Calculated properties

## Ba4In4As3P (Pm)
LDA results
remark: doubtful: it includes the strain energy of another functional's geometry
ΔH_mix relative to BaInP (Pnma) and BaInAs (Pnma): 1.015 meV per atom